compound, space group, system, functional, computed bandgap [eV], observed
wurtzite GaN, P63mc, -, HSE06@PBE, 3.2, "band gap = 3.44 eV (2H, direct)"
In2WO6, P42/mnm, "(001)-oriented surface, 19.3 Å thick film", HSE06, 2.7, -